DFT results

We ran r²SCAN on tetragonal CuAlTe$_{2}$ (space group #122) and found that its net spin moment is 0.00 μ_B/atom.

We ran r²SCAN on orthorhombic Mn$_{5}$Ge (space group #65) (remark: the magnetic order is undecided) and found that its net spin moment is 0.00 μ_B/atom.